## β-phase Si3N4(0001) with 6.0 NH2 and 6.0 NH per square nanometre and Si2H6 adsorbed on it, coverage 0.67 per nm², intact
r2SCAN+rVV10 results
vacuum level shift upon adsorption: 0.27 eV

## Hf(NMe2)4 adsorbed on bare Si0.5Ge0.5(100), with buckled dimers (p(2×2)), coverage 0.82 per nm², intact
r2SCAN+rVV10 results
remark: one random arrangement of the alloy; a bond of the surface opens
vacuum level shift upon adsorption: -1.31 eV